DFT results

compound & symmetry & system & functional & result \\
\hline
Cs$_{2}$TaBiS$_{6}$ & Fm$\bar{3}$m & - & RPBE & density of states within about 0.2 eV of the Fermi level 0.832 states/eV per atom \\
LiCaCu$_{4}$ & Cmmm & biaxially strained by +1.5% in the (100) plane & PBE & lattice constant a 4.981 Å; lattice constant b 9.390 Å; lattice constant c 4.237 Å; density 5.048 g/cm³; mean distance to the nearest neighbour 2.601 Å; shortest distance from Cu to its first shell of neighbours 2.491 Å \\
Sc$_{2}$AlN$_{3}$ & P$\bar{3}$m1 & - & WC & electron effective mass 0.31 electron masses \\
ordered Sc$_{0.5}$In$_{0.5}$N & P4/mmm & under uniaxial strain of +0.5% in the [110] direction & r2SCAN & lattice constant a 3.244 Å; lattice constant c 4.617 Å; density 6.418 g/cm³; mean distance to the nearest neighbour 2.287 Å; shortest distance from Sc to its first shell of neighbours 2.287 Å; longest distance from Sc to its first shell of neighbours 2.308 Å \\